Computed values

near-interface O vacancy complexed with 2 F atoms at a-Al2O3/β-Ga2O3(-201), depth 1.1 Å in β-Ga2O3 (from interface 1)
functional: HSE06
remark: one site in one model
net spin magnetic moment in charge state 0: 0.00 Bohr magnetons

gas-phase dissociation VCl3(OtBu) → VCl2(OtBu) + Cl
functional: PBE0-D3(BJ)//ωB97X-D3(BJ)
remark: not checked against measurements
bond dissociation energy D_0: 3.11 eV

α-Al2O3 [R-3c], interstitial Al, net spin 1 μB at charge +2 and 0 μB at charge +1
functional: DD-r2SCAN
remark: one charge is never the lowest (negative U); such values missed their lab check
Franck–Condon energy E_FC in final charge state +2, from the ground-state geometry of initial charge state +1: 2.02 eV
S (q = +2, from the q = +1 geometry): 29
effective phonon frequency ħΩ for charge state +2 in the +2/+1 configuration coordinate diagram: 64 meV
Franck–Condon energy E_FC in final charge state +1, from the ground-state geometry of initial charge state +2: 1.99 eV
S (q = +1, from the q = +2 geometry): 29
effective phonon frequency ħΩ for charge state +1 in the +2/+1 configuration coordinate diagram: 63 meV

β-Si3N4(10-10) with 4.5 NH2 and 4.5 NH per nm², O atom (in C5H7O2, which has no bond to the surface; bonded to C; accepting 3 H bonds from N; one of 2 alike) of reacted acetylacetone (enol) (split into C5H7O2 (with no bond to the surface) and H (on N)), coverage 0.76 per nm²
functional: PBEsol ΔSCF on r2SCAN+rVV10 geometries
remark: not checked against measurements; other products may be lower
O 1s core-electron binding energy (CEBE) shift referenced to O attached to C in an isolated Hacac molecule: -2.35 eV

Mo(110) with no preadsorbed species, band of the symmetric Mo-N stretch of NH bonded to two Mo and N (mixed with the skeletal bend at NH bonded to two Mo and N; one mode per cell) at the reacting site after the step N2H4 → NHNH2* + H* (N2H4 dissociates at a bond to H), cell area 1.1 nm²
functional: r2SCAN+rVV10
remark: such values missed their lab check in r2SCAN+rVV10; the product may have lower forms
band position (harmonic approximation): 505 1/cm
harmonic frequency ω of the deuterated analog (D for H): 467 1/cm

Ni3Al [Pm-3m], randomly placed Al vacancies, 2.9 per 100 lattice sites, or 12% of the Al sites, begun with parallel moments
functional: r2SCAN on PBEsol geometries
remark: any ferromagnetism of this host is weak, and may not be real; this functional tends to overestimate metals' moments
density of states at the Fermi level: 0.53 states/(eV atom)

Ru(0001)-(2×2) with 0.25 ML of O in hcp sites, Co atom (bonded to N and 3 C, and to 3 Ru of the surface) of intact adsorbed Co(CO)3(NO), surface coverage 0.99 nm⁻²
functional: r2SCAN+rVV10
internuclear distance of the cobalt-nitrogen bond: 1.63 Å
internuclear distance of the cobalt-carbon bond: 1.87 Å
Co–Ru bond length to the surface: 2.60 Å
z coordinate relative to the highest non-hydrogen atom of the slab without adsorbate: 1.1 Å

B2 Hf1 [P6/mmm, #191], manganese-on-boron substitution
functional: optB86b-vdW on r2SCAN geometries
remark: not checked against measurements; may not be converged with the cell's size
Mn impurity formation energy, referenced to bulk Mn and bulk B: 4.98 eV

GaF3(01-12) + 1 GaF3 unit, reaction Ga(OCH3)* + 2 F* → GaF2(OCH3)(g) at the added Ga atom (originally bonded to 6 F), 2.01 nm² surface cell
functional: RPBE//r2SCAN+rVV10
remark: not checked against measurements; a state may be metastable
energy cost of releasing the etch product from the surface into the gas phase: 1.25 eV

gaseous AsMe(NiPr2), name: (diisopropylamido)(methyl)arsenic
functional: ωB97M-V//ωB97X-D3(BJ)
remark: not checked against measurements
adiabatic IP: 6.08 eV

interstitial F at the Si-terminated CoSi2(111)/Ta-terminated WC-type TaN(0001) coincidence interface, A = 0.86 nm² per solute, coincidence lattice of 7:12 surface meshes, azimuthal rotation 10.9°, TaN strained by -2.2% and -2.2%
functional: PBEsol
remark: not checked against measurements; an idealized interface, with no sites tried inside the TaN
segregation energy from its most stable form, which pushes one Co off its site into an interstice, in bulk CoSi2 (negative if bound) (most stable site): -0.89 eV

bare (110)-oriented tantalum surface, Al atom (in C2H5Al; bonded to 2 C, and to 2 Ta of the surface) of reacted AlMe3 (split into C2H5Al (on Ta), H (on Ta) and CH3 (on Ta)), surface coverage 0.81 nm⁻²
functional: RPBE ΔSCF on r2SCAN+rVV10 geometries
remark: its lab check passed, but had no case like this; its calibration, in a metal, may not carry over; other products may be lower
binding energy of the Al 2p3/2 photoemission line (zero at the Fermi level, calibrated using one measured line): 72.39 eV

fragmentation Ta(CH3O)5(NH3)(a) → Ta(CH3O)5(a) + NH3(a) on (10-11)-oriented ε-TaN with nitrogen termination
functional: harmonic transition-state theory on RPBE//rev-vdW-DF2
lg(k_fwd/s⁻¹) at 200 °C: 13.0
lg(k_fwd/s⁻¹) at 300 °C: 13.1
lg(k_fwd/s⁻¹) at 400 °C: 13.1
log10 of the reverse rate coefficient in s⁻¹ per surface site at 300 °C, for unit coverages of the reacting species: -1.2

HCOOH(ads) → CHOH(ads) + O(ads) on acetylacetonate-covered Rh(211) (1.7 ligands/nm²), 1.78 nm² cell, acac: acetylacetonate
functional: harmonic transition-state theory on optB88-vdW//rev-vdW-DF2
remark: the same calculation in rev-vdW-DF2 missed its lab check on clean surfaces' barriers
lg(k_fwd/s⁻¹) at 200 °C: 1.5
lg(k_fwd/s⁻¹) at 300 °C: 3.2
lg(k_fwd/s⁻¹) at 400 °C: 4.5
log10 of the reverse rate coefficient in s⁻¹ per surface site at 300 °C, for unit coverages of the reacting species: 1.8

cubic Y2O3, defect pair of a nitrogen-on-oxygen substitution and a germanium-on-yttrium substitution, charge +1, spin 1/2, on the Y site with 6 O at a mean 2.28 Å, about C1 symmetry, nucleus: O with 4 Y at 2.22 to 2.36 Å, 3.16 Å from the atom with the most spin
functional: HSE06
local p-channel spin population (PAW-sphere projection): 0.015 electrons

Ga7AlAs8 [F-43m], interstitial Cu, an ordered alloy
functional: HSE06
remark: a lower state may be missing; this method missed its lab check
highest stable charge q: 1 e
lowest stable defect charge state: 0.00 e